[the study of a defect (r²SCAN, against HSE06's band edges, with one trapped carrier's self-interaction removed)] KCuZnTiSe₃S in P1, triclinic, P_S center: defect's formation energy in mid-gap, under the growth that favours it = 2.37 eV